AlInGa₂Cu₂O₈ [Pm] by PBEsol (remark: doubtful: it includes the strain energy of another functional's geometry) → energy of mixing from InGaCuO4 and AlGaCuO4 in the R3m structure 2.313 meV/atom